compound; system; method; remark; bond length d(O-Si) [Å]; interatomic distance of the O-Mo bond (substrate to adsorbate) [Å]; H···acceptor distance of the hydrogen bond accepted from O [Å]
amorphous SiO2 surface at a coverage of 4.1 OH per nm²; "surface O atom (bonded to Si, and to Mo of the adsorbate; accepting an H bond from O; 1.0 Å below the adsorbate-free surface's top heavy atom) beside the adsorbed product of the step O-H* + (O)2MoCl3* → (O)3MoCl2* + HCl (earlier: MoCl5 binds at O-H and loses Cl as HCl, then the grafted group loses Cl as HCl to another O-H), adsorption density 0.69 nm⁻²"; r2SCAN+rVV10; "one small patch, and a learned potential made the glass; the surface is metastable, as it has a lower form; the product may have lower forms"; 1.62; 2.07; 2.00